r2SCAN+rVV10 run on (111) surface of silicon with every outermost atom terminated by a single hydrogen atom, etch step (*Si)GeHCl2 + HCl(g) → *SiH + GeHCl3(g) (HCl breaking the last Ge-Si back bond), 1.15 nm² cell (remark: its k-points omit Γ, so the gap may be too wide) finished: lowest unoccupied level of the slab (after the step, with any gaseous product gone, relative to vacuum) = -3.62 eV